Crystal & System & Functional & Shortest W–W bond length [Å] & Longest W–W bond [Å] & Tungsten–oxygen bond distance to the adsorbate [Å] \\
\hline
clean W(110) surface & surface W atom (bonded to 10 W, and to O of the adsorbate; 0.1 Å above the adsorbate-free surface's top heavy atom) beside intact adsorbed MeOH, adsorption density 0.88 nm⁻² & r2SCAN+rVV10 & 2.75 & 3.19 & 2.22 \\